First-principles data

C12H12CrO6 (No. 161) by r2SCAN+rVV10 => Cr 3d PDOS per atom integrated over occupied states 5.3, occupied Cr 3d band center relative to the valence band maximum -1.25 eV, H 1s PDOS per atom integrated over occupied states 0.6, occupied H 1s band center relative to the valence band maximum -6.10 eV, C 2p PDOS per atom integrated over occupied states 2.6, occupied C 2p band center relative to the valence band maximum -5.95 eV